{"compound": "RbAgO₂", "space_group": "Pmmm", "method": "r2SCAN0", "calculated lowest direct bandgap [eV]": 3.790}